r2SCAN+rVV10 gives the reaction AlCl3(g) + NH2* → NH(AlCl2)* + HCl(g) (exchange with a surface group; the two bonds swap partners) at a surface In atom on InN(0001) with H background coverage around the reaction site (75% H coverage of the top-layer atoms, H bonded to a neighbouring In, lateral cell area 1.30 nm²) (remark: other bonds change too; the surface rearranged as it relaxed) a length of the new Al-N bond in the product of 1.76 Å. r2SCAN+rVV10 predicts that the reaction Si-N-H* + AlCl3 → Si-N-AlCl2* + HCl (next cycle's ligand exchange; following N-H* + SiCl4 → N-SiCl3* + HCl and then N-SiCl3* + NH3 → N-SiCl2(NH2)* + HCl and then N-SiCl2(NH2)* + NH3 → N-SiCl(NH2)2* + HCl and then N-SiCl(NH2)2* + NH3 → N-Si(NH2)3* + HCl; the grafted Si is bonded to one NH of the surface) on β-Si₃N₄(0001) slab with 6.0 NH₂ and 6.0 NH surface sites per nm² (1.50 nm² supercell) has a length of the new Al-N bond in the product of 1.80 Å.